When amorphous InGaZnO4 of low density (4.75 g/cm³) (defect-free) is calculated with HSE06 ΔSCF on r2SCAN geometries (remark: such values missed their lab check; a learned potential made the glass), the change in the mean binding-energy difference O 1s less Ga 2p (relative to crystalline β-Ga2O3, mean over 8 quenched samples) is -0.26 eV, the change in the mean binding-energy difference O 1s less Ga 2p (relative to crystalline β-Ga2O3, lowest of 8 quenched samples) is -0.35 eV, the change in the mean binding-energy difference O 1s less Ga 2p (relative to crystalline β-Ga2O3, highest of 8 quenched samples) is -0.14 eV, the scatter (1σ) of the change in the mean binding-energy difference O 1s less Ga 2p (over 8 quenched samples) is 0.07 eV, the change in the mean binding-energy difference O 1s less In 3d (relative to crystalline In2O3, mean over 8 quenched samples) is 0.07 eV and the change in the mean binding-energy difference O 1s less In 3d (relative to crystalline In2O3, lowest of 8 quenched samples) is 0.00 eV.

When amorphous Ga-Zn-O with Ga:Zn = 1:5 (quenched, defect-free, sample ID 2) is calculated with LAK ΔSCF on r2SCAN geometries (remark: such values missed their lab check; a learned potential made the glass), the change in the mean binding-energy difference O 1s less Ga 2p (relative to crystalline β-Ga2O3) is -0.17 eV and the change in the mean binding-energy difference O 1s less Zn 2p (relative to crystalline ZnO) is -0.32 eV.

We ran HSE06 ΔSCF on r2SCAN geometries on glassy Ga$_2$O$_3$ (no defects) (remark: such values missed their lab check; a learned potential made the glass) and found that its change in the mean binding-energy difference O 1s less Ga 2p (relative to crystalline β-Ga2O3, mean over 4 quenched samples) is -0.10 eV, its change in the mean binding-energy difference O 1s less Ga 2p (relative to crystalline β-Ga2O3, lowest of 4 quenched samples) is -0.12 eV, its change in the mean binding-energy difference O 1s less Ga 2p (relative to crystalline β-Ga2O3, highest of 4 quenched samples) is -0.09 eV and its scatter (1σ) of the change in the mean binding-energy difference O 1s less Ga 2p (over 4 quenched samples) is 0.01 eV.

When amorphous Ga-Zn oxide (Ga:Zn = 1:2) (defect-free, quenched sample 1) is calculated with LAK ΔSCF on r2SCAN geometries (remark: such values missed their lab check; a learned potential made the glass), the change in the mean binding-energy difference O 1s less Ga 2p (relative to crystalline β-Ga2O3) is -0.10 eV and the change in the mean binding-energy difference O 1s less Zn 2p (relative to crystalline ZnO) is -0.18 eV.